Calculated properties

compound  system  method  remark  electron-impact total ionization cross section (TICS) at 70 eV [Å²]  electron-impact total ionization cross section (TICS) at 100 eV [Å²]  electron-impact total ionization cross section (TICS) at 200 eV [Å²]  electron-impact total ionization cross section (TICS) at 500 eV [Å²]  electron-impact total ionization cross section (TICS) at 1000 eV [Å²]
gaseous Si(SiH3)F2  name: difluoro(silyl)silicon  binary-encounter-Bethe (BEB) theory on G0W0 levels//ωB97X-D3(BJ)  not checked against measurements  9.31  9.16  7.45  4.49  2.76
gaseous PFCl  name: chlorofluorophosphorus  binary-encounter-Bethe (BEB) theory on G0W0 levels//ωB97X-D3(BJ)  not checked against measurements  7.55  7.40  5.95  3.53  2.15
gaseous BH2(NEt2)  name: (diethylamino)borane  binary-encounter-Bethe (BEB) theory on G0W0 levels//ωB97X-D3(BJ)  not checked against measurements  16.5  16.0  12.6  7.36  4.45
gaseous IrH2F2  name: difluorodihydridoiridium  binary-encounter-Bethe (BEB) theory on G0W0 levels//ωB97X-D3(BJ)  not checked against measurements  9.04  9.23  7.96  5.03  3.15